{"compound": "silicon on the hafnium site near the interface of a-HfO2 on a-In3GaZn2O8", "system": "2.5 Å from interface 1 in a-HfO2, coordinated by 8 O", "method": "HSE06", "remark": "one site in one model; shallow levels aren't counted", "stable charge state at the a-In3GaZn2O8 VBM [e]": 4, "q at EF = E_CBM of amorphous In3GaZn2O8 [e]": 0.00}
{"compound": "an O vacancy with added N near the interface of amorphous Al2O3 on amorphous In3GaZn2O8", "system": "0.4 Å into the amorphous Al2O3 from interface 2", "method": "HSE06", "remark": "one site in one model; shallow levels aren't counted; includes a wider rearrangement of the stack; a more oxidized form may be more stable", "stable charge state at the a-In3GaZn2O8 VBM [e]": 5}